Calculations on the (10-10) facet of Fe8Al [R-3, No. 148] (slab: large) with RPBE yield a RPBE adsorption energy of H of -0.607 eV.